crystal & space group & system & theory & remark & highest-frequency Γ mode without LO–TO splitting [cm-1] \\
\hline
monoclinic PbSn$_2$GeSe$_2$Te$_2$ & Pm & biaxial ε$_∥$ = +0.8%, (001) plane & r²SCAN+rVV10 & without LO-TO splitting & 194 \\
Hg2Zn4S3Te3 & P3m1 & - & DFT-r2SCAN & without LO-TO splitting & 321 \\
tetragonal Zn$_2$HfGe & P4/mmm & - & PET-MAD-S 1.6 (machine-learned potential) & without LO-TO splitting & 210 \\
D022 Ni$_3$Ta & - & biaxial ε$_∥$ = -3.6%, (001) plane & PET-OMat-S (machine-learned potential) & without LO-TO splitting & 277 \\
orthorhombic PtCuPd$_4$Fe$_2$ & Cmmm & under 4 GPa pressure & EAM (force field) & without LO-TO splitting & 254 \\
rhombohedral Al$_2$Ga$_2$BP$_5$ & R3m & (10$\bar{1}$0)-plane biaxial strain: +1.5%, cell clamped out of plane & DFT-r2SCAN & without LO-TO splitting & 689 \\
triclinic AlInLi$_2$SeS$_3$ & P1 & biaxial ε$_∥$ = -1.6%, (001) plane & PET-MAD-S 1.6 (machine-learned potential) & without LO-TO splitting & 430 \\
hexagonal xenon & P6$_3$/mmc & under 4.5 GPa pressure & DFT (LDA) & without LO-TO splitting & 106 \\
tetragonal ScPS & P4/nmm & - & PET-OMat-S (machine-learned potential) & without LO-TO splitting & 304 \\
tetragonal MoTiGe & P4/nmm & - & DFT-PBEsol & without LO-TO splitting & 396 \\
tetragonal GaCd$_2$LiS$_4$ & I$\bar{4}$2m & - & DFT-r2SCAN & without LO-TO splitting & 341 \\
cubic InCu$_4$La & F$\bar{4}$3m & biaxial ε$_∥$ = -1%, (001) plane & DFT-PBEsol & without LO-TO splitting & 233 \\
ilmenite-type ZnSnO3 & R-3 & - & DFT-PBEsol & without LO-TO splitting & 607 \\
tetragonal RuWNbTa & P4mm & - & SevenNet-0 (machine-learned potential) & without LO-TO splitting & 187 \\
FrYSe2 & R-3m & -0.8% uniaxial strain along [11-20] & PET-MAD-S 1.6 (machine-learned potential) & without LO-TO splitting & 190 \\
monoclinic BiSb$_3$STe$_5$ & Pm & - & SevenNet-0+D3(BJ) (machine-learned potential) & without LO-TO splitting & 173 \\